crystal; case; theory; remark; result
reaction SiH3CH3* → CH3* + SiH3* on Si-terminated CoSi2(111) precovered with 5.4 CH3 per nm²; slab area 1.12 × 10⁻¹⁴ cm² per cell; optB88-vdW//rev-vdW-DF2; "the same calculation in rev-vdW-DF2 missed its lab check on clean surfaces' barriers; the surface itself rearranges"; "E_a from the adsorbed reactant 1.87 eV; E_a,app (from the gas-phase reactant) 1.42 eV"
reaction Ti(CH3NCH2)(N(CH3)2)Cl2* → Ti(N(CH3)2)Cl2* + CH3NCH2* on Si-terminated C49-TiSi2(021) (axes a < c < b); -; r2SCAN+rVV10//rev-vdW-DF2; the same calculation in rev-vdW-DF2 missed its lab check; E_a from the adsorbed reactant 0.77 eV
the reaction Ru(acac)2(CO)2* → Ru(acac)2(CO)* + CO* on Ru(0001) precovered with 5.7 NH per nm²; 1.59 nm² cell, acac: acetylacetonate; RPBE//rev-vdW-DF2; the reactant is unbound in this method, so this means little; E_a from the adsorbed reactant 0.31 eV
CH3CH2I* → C2H5* + I* on Ir(111) precovered with 1.9 hfac nm⁻²; 1.61 nm² cell, hfac: hexafluoroacetylacetonate; rev-vdW-DF2; "this method missed its lab check on clean surfaces' barriers; further bonds break past the saddle"; "E_a from the adsorbed reactant 0.31 eV; reverse activation barrier from the separately adsorbed products 1.40 eV"
dissociation of adsorbed NH3 into adsorbed NH2 and H on Cl-precovered Mo(321) (7.2 Cl atoms per nm²); slab area 1.11 × 10⁻¹⁴ cm² per cell; r2SCAN+rVV10//rev-vdW-DF2; the same calculation in rev-vdW-DF2 missed its lab check on clean surfaces' barriers; "E_a from the adsorbed reactant 1.03 eV; reverse activation barrier from the separately adsorbed products 1.86 eV; E_TS(covered) − E_TS(clean), both relative to the gas phase 0.40 eV"
reaction Si2H6* → 2 SiH3* on Si-terminated tetragonal MoSi2(112) precovered with 1.8 C6H6 per nm²; slab area 1.65 × 10⁻¹⁴ cm² per cell; RPBE//rev-vdW-DF2; the reactant is unbound in this method, so this means little; E_a from the adsorbed reactant 1.24 eV
CH2CHCCH* → CHCHCCH* + H* on Rh(100); -; rev-vdW-DF2; this method missed its lab check; "E_a from the adsorbed reactant 0.36 eV; E_a,app (from the gas-phase reactant) -3.78 eV"
the reaction NiCl2* → NiCl* + Cl* on Al/Ni-terminated NiAl(110) precovered with 3.2 CH3CH(CH2)CH3 per nm²; 0.94 nm² cell; optB88-vdW//rev-vdW-DF2; "the same calculation in rev-vdW-DF2 missed its lab check on clean surfaces' barriers; it may split as it lands"; E_a from the adsorbed reactant 0.45 eV
reaction Al(Me-amd)I2* → Al(Me-amd)I* + I* on Al/Cu-terminated η2-CuAl(001) (axes b < c < a); Me-amd: N,N'-dimethylacetamidinate; optB88-vdW//rev-vdW-DF2; the same calculation in rev-vdW-DF2 missed its lab check; "E_a from the adsorbed reactant 0.12 eV; E_a,app (from the gas-phase reactant) -2.81 eV"
reaction ScCp3* → ScCp2* + (Cp)* on Al/Sc-terminated Al3Sc(111) precovered with 6.9 CH3 per nm²; slab area 2.03 × 10⁻¹⁴ cm² per cell; optB88-vdW//rev-vdW-DF2; "the same calculation in rev-vdW-DF2 missed its lab check on clean surfaces' barriers; the surface itself rearranges; the layer rearranges into a higher form than its reference, and a lower one may exist; only an estimate, as no saddle converged"; E_a from the adsorbed reactant 0.70 eV
the reaction Ni(iPr-amd)2* → Ni(CH3CH(CH3)NC(CH2)NCH(CH3)CH3)(iPr-amd)* + H* on Ni/Si-terminated NiSi(111) precovered with 3.9 CH3 per nm²; 1.54 nm² cell, iPr-amd: N,N'-diisopropylacetamidinate; RPBE//rev-vdW-DF2; "an adsorbed state may be short-lived; the surface itself rearranges; the layer rearranges into a higher form than its reference, and a lower one may exist; the reactant is unbound in this method, so this means little"; E_a from the adsorbed reactant 4.32 eV
CH3CH(CH3)NC(CH3)N(ads) → CH3CH(CH3)NCCH3(ads) + N(ads) on Al/Cu-terminated θ-CuAl2(101); -; optB88-vdW//rev-vdW-DF2; "the same calculation in rev-vdW-DF2 missed its lab check; the surface itself rearranges"; E_a from the adsorbed reactant 1.01 eV